amorphous In-Zn oxide (In:Zn = 1:3), Zn atom (bonded to 4 O at 1.93 to 2.12 Å), defect-free, quenched sample 2 by r²SCAN (remark: such values missed their lab check; a learned potential made the glass) => quadrupole coupling C_Q of ⁶⁷Zn 25.4 MHz, field-gradient asymmetry η 0.43